DFT results

AlMo3 in Pm-3n, no. 223, argon trapped by the molybdenum vacancy, Ar coordination: 6 Mo + 4 Al by r2SCAN => energy quantum of the softest of the three localised argon vibrations with the host held fixed 17 meV, second-lowest of the three local vibrational mode energies of Ar (host atoms fixed) 24 meV, highest of the three localised-mode energies of argon (frozen host) 28 meV
Ru in P63/mmc, no. 194, migration of the Ar interstitial, highest saddle point for diffusion in the (001) plane, Ar coordinated by 7 Ru by r2SCAN => lower vibrational energy ħω of Ar perpendicular to the migration path (host atoms fixed) 58 meV, ħω of Ar (stiffer of two modes perpendicular to the path, fixed host) 60 meV